At the MACE-MPA-0 (machine-learned potential) level, SnMnCd [P4/nmm] (remark: not the ground state) shows a single-crystal elastic constant C44 of 11.28 GPa, a largest normal-mode wavenumber at the simulation cell's Brillouin-zone center of 161.7 cm-1, a νH of 0.334, a longitudinal wave velocity of the polycrystalline aggregate of 3.176 km/s, an aggregate shear-wave velocity VS of 1.587 km/s and a θD from the mean sound velocity of 191.5 K.
At the optB88-vdW level, AgNiAs [F-43m] shows a single-crystal elastic constant C44 of 0.98 GPa, a νH of 0.473, a longitudinal wave velocity of the polycrystalline aggregate of 3.773 km/s, an aggregate shear-wave velocity VS of 0.852 km/s and a θD from the mean sound velocity of 112.6 K.
According to PET-OMAD-S (machine-learned potential), Sn2TaTi3 [P-3m1] has a single-crystal elastic constant C44 of 41.33 GPa, a νH of 0.329, a longitudinal wave velocity of the polycrystalline aggregate of 4.765 km/s, an aggregate shear-wave velocity VS of 2.404 km/s and a θD from the mean sound velocity of 307.9 K.
At the EAM (force field) level, TiCo7 [P-6m2] shows a single-crystal elastic constant C44 of 55.87 GPa, a νH of 0.348, a longitudinal wave velocity of the polycrystalline aggregate of 5.551 km/s, an aggregate shear-wave velocity VS of 2.678 km/s and a θD from the mean sound velocity of 393.0 K.
At the PET-OMAD-S (machine-learned potential) level, InAu4 [I4/m] shows a single-crystal elastic constant C44 of 21.96 GPa, a νH of 0.435, a longitudinal wave velocity of the polycrystalline aggregate of 3.035 km/s, an aggregate shear-wave velocity VS of 1.027 km/s and a θD from the mean sound velocity of 133.4 K.
According to PET-OMat-S (machine-learned potential), Nb3Ta2 [I4/mmm] has a single-crystal elastic constant C44 of 4.65 GPa, a νH of 0.464, a longitudinal wave velocity of the polycrystalline aggregate of 4.065 km/s, an aggregate shear-wave velocity VS of 1.060 km/s and a θD from the mean sound velocity of 136.7 K. As measured, Nb0.6Ta0.4 (alloy, Im-3m) has a Debye temperature of 260 K.
According to MACE-MPA-0 (machine-learned potential), ZnHgMg2S4 [R3m] has a single-crystal elastic constant C44 of 17.64 GPa, a νH of 0.337, a longitudinal wave velocity of the polycrystalline aggregate of 4.593 km/s, an aggregate shear-wave velocity VS of 2.276 km/s and a θD from the mean sound velocity of 265.9 K.
According to PET-OMat-S (machine-learned potential), CoMoTiZr [P4mm] has a single-crystal elastic constant C44 of 30.90 GPa, a νH of 0.374, a longitudinal wave velocity of the polycrystalline aggregate of 5.245 km/s, an aggregate shear-wave velocity VS of 2.354 km/s and a θD from the mean sound velocity of 314.0 K.